Calculated properties

Within DFT-PBE, Mg2CuZnS4 (magnesium copper zinc sulfide) (P4mm) is found to have a density of states within about 0.2 eV of the Fermi level of 0.376 states/eV per atom.
Within DFT-PBE, Ru4GeSi (P-6m2) is found to have a density of states within about 0.2 eV of the Fermi level of 1.292 states/eV per atom, a spin polarisation near the Fermi level of -34.31 % and a largest spin moment on one atom of 0.603 μB.
Within DFT-PBE, NiCd4 (I4/mmm) is found to have a density of states within about 0.2 eV of the Fermi level of 0.484 states/eV per atom.
Within DFT-PBEsol, CuIn2GeO6 (P-6m2) is found to have a density of states within about 0.2 eV of the Fermi level of 0.122 states/eV per atom, a spin polarisation near the Fermi level of 12.63 % and a largest spin moment on one atom of 0.603 μB.
Within DFT-PBE, Ni3Al4 intermetallic (C2/m) ((100) biaxial strain, ε = +1.2%) is found to have a density of states within about 0.2 eV of the Fermi level of 0.503 states/eV per atom.
Within rVV10, Pb3SiC2 (P3m1) is found to have a density of states within about 0.2 eV of the Fermi level of 0.345 states/eV per atom.
Within DFT-PBEsol, face-centered cubic aluminium is found to have a density of states within about 0.2 eV of the Fermi level of 0.389 states/eV per atom and a mean Fermi velocity of 15.00 10⁵ m/s.
Within DFT-PBE, Pt2GeSi (P4mm) is found to have a density of states within about 0.2 eV of the Fermi level of 0.159 states/eV per atom and a mean Fermi velocity of 7.844 10⁵ m/s.